DFT results

## amorphous In-Ga oxide (In:Ga = 1:1), O atom (neighbours Ga at 1.81 Å (which has 4 O), Ga at 1.86 Å (4 O), In at 2.15 Å (6 O); 3.2 Å from the defect) at an O vacancy holding one H (charge +1; as H on metal; the missing O was bonded to 1 In and 2 Ga; nearest metals Ga at 1.7 Å, In at 2.2 Å, Ga at 2.8 Å, In at 3.4 Å and Ga at 3.6 Å)
LAK ΔSCF on r2SCAN geometries results
remark: not checked against measurements; a learned potential made the glass; includes a lasting rearrangement of the glass; without the cell's charged background, about 0.2 eV higher per unit of positive charge
O 1s chemical shift in binding energy, referenced to the average of all O sites in the defect-free film: 0.59 eV

## boron–iridium neutral-atom pair in isolation, lowest electronic state found, relative to the separate atoms
scalar-relativistic r2SCAN results
remark: not checked against measurements
potential energy of interaction with the atoms 0.5 Å apart: 598.0 eV
potential energy of interaction with the atoms 0.6 Å apart: 333.8 eV

## polar orthorhombic (Pca21) Hf0.5Zr0.5O2 with Co on 3.12% of the cation sites and compensating vacancies on 1.56% of the O sites, stress-free, one quasi-random Zr16Hf15CoO63 cell, single domain, axis 1 the long one and 3 along the polarization as counted from fluorite
GGA-PBEsol results
remark: not checked against measurements
piezoelectric coefficient d33: -2.0 pm/V
piezoelectric coefficient d31: -2.5 pm/V
piezoelectric coefficient d32: -2.8 pm/V
piezoelectric coefficient d15: -3.0 pm/V
piezoelectric coefficient d24: 8.8 pm/V
d33,f of a substrate-clamped film along the c axis: -3.72 pm/V

## substrate-free ZrO2 film with a thickness of 2 cation layers, cut parallel to the (100) plane of the polar Pca21 crystal, polar axis c, with 2 × (O replaced by 2 F) on each face per 26 Å² cell
one-shot HSE06 on r2SCAN+rVV10 orbitals and geometries results
remark: not checked against measurements
E_surf (mean of both faces, relative to the crystal and free HF and H2O at 0 K): -1.10 J/m²
E − E_ref (ref.: bulk monoclinic P21/c with isolated HF and H2O at 0 K): -821.0 meV per cation
total energy of the corresponding bulk phase relative to the bulk m-phase (P21/c): 62.4 meV per cation

## TiN in Fm-3m, in biaxial tension in (100), equal strains in the plane, free along its normal
r²SCAN results
remark: past the first instability in r2SCAN
in-plane normal stress along [010] at maximum stress (tension positive): 40.4 GPa
in-plane normal stress perpendicular to [010] at maximum stress (tension positive): 40.4 GPa
minimum Ti–N distance at maximum stress among atoms that are neighbors in the unstrained crystal: 2 Å
maximum Ti–N bond length at peak stress (bonds as defined in the unstrained crystal): 2.45 Å

## gas-phase dissociation CH2SiMe3 → CH3Si(CH2)CH3 + CH3, parent molecule: trimethylsilylmethyl radical
CCSD(T)//ωB97X-D3(BJ) results
remark: not checked against measurements
D_0: 2.27 eV

## TaC in Fm-3m, dissolved Cu, rich limits set by the pure elements or spontaneous vacancies, ignoring other compounds
RPBE on r2SCAN geometries results
remark: the same calculation in r2SCAN missed its lab check
equilibrium activation energy Q for diffusion via Ta vacancies in the Ta-rich limit, measured from its lowest-energy site: 6.74 eV
Q (V_C mechanism, equilibrium, Ta-rich, from the most stable site): 2.57 eV
Q (V_Ta mechanism, equilibrium, C-rich, from the most stable site): 6.15 eV
equilibrium activation energy Q for diffusion via C vacancies in the C-rich limit, measured from its lowest-energy site: 3.64 eV

## non-crystalline In–Ga–Zn oxide with [In]:[Ga]:[Zn] = 1:1:2, Zn atom (bonded to 4 O; 3.97 Å from the defect) at an O vacancy (charge +2; the missing O was bonded to 2 In and 2 Zn; nearest metals Zn at 2.1 Å, In at 2.1 Å, In at 2.5 Å, Zn at 2.7 Å and Zn at 3.3 Å)
LAK on r2SCAN geometries results
remark: such values missed their lab check; a learned potential made the glass
zinc-67 quadrupolar coupling C_Q: -18.9 MHz